{"compound": "ScSn2Ge", "space_group": "Cmcm", "method": "WC", "remark": "doubtful: it includes the strain energy of another functional's geometry", "heat of formation [eV/atom]": -0.3}
{"compound": "ZrAg2K2Te4", "space_group": "C222", "method": "r2SCAN", "B0 [GPa]": 21}
{"compound": "Y4CN(110) slab", "space_group": "Imma", "system": "7.5 Å film", "method": "HSE06", "remark": "doubtful: it includes the strain energy of another functional's geometry", "surface formation energy [J/m2]": 0.9}
{"compound": "Ti2FeCoSb2", "space_group": "R3m", "system": "neutral Sb-on-Co antisite, 24-atom cell, from the pure elements", "method": "r2SCAN+rVV10", "formation energy E_f [eV]": 3.7}
{"compound": "HgAs2", "space_group": "P-3m1", "method": "HSE06", "theoretical HOMO-LUMO energy gap ΔEHL [eV]": 0.000}
{"compound": "InNH5OF4", "space_group": "P-1", "system": "neutral fluorine vacancy (site 4 of 4), 24-atom cell", "method": "r2SCAN0", "theoretical largest eigenvalue gap in the neighborhood of the Fermi level [eV]": 4.259, "theoretical HOMO-LUMO energy gap ΔEHL [eV]": 2.278, "net spin magnetic moment per cell [μ_B]": 0.996, "highest spin magnetic moment among all atomic sites [μ_B]": 0.422}
{"compound": "AlB3P2As2(11-20) slab", "space_group": "P3m1", "system": "6.7 Å film", "method": "vdW-DF", "remark": "doubtful: it includes the strain energy of another functional's geometry", "surface formation energy [J/m2]": 0.5}
{"compound": "AgCsBr2(001) slab", "space_group": "P4/nmm", "system": "10.1 Å film", "method": "GW (G0W0 from PBEsol)", "theoretical minimum direct band gap [eV]": 4.495}
{"compound": "BaGeAs(11-20) slab", "space_group": "P-6m2", "system": "9.2 Å film", "method": "r2SCAN", "vacuum work function [eV]": 3.1}
{"compound": "NiPt6Mn2", "space_group": "Fmmm", "method": "HSEsol", "remark": "not the ground state", "average DOS within approximately ±0.4 eV of the Fermi level [states/eV per atom]": 0.395, "spin polarization near the Fermi level [%]": 0.82, "highest spin magnetic moment among all atomic sites [μ_B]": 4.148}
{"compound": "Ga2Cu2ScY(11-20) slab", "space_group": "P-3m1", "system": "4.2 Å film", "method": "r2SCAN", "vacuum work function [eV]": 3.9}
{"compound": "Li2TeI6", "space_group": "R-3", "system": "sheet, 2 layers", "method": "HSE06+D3", "average nearest-neighbor distance [Å]": 2.939, "thickness t measured between outermost atomic centres [Å]": 10.34, "average layer spacing d_avg [Å]": 6.957}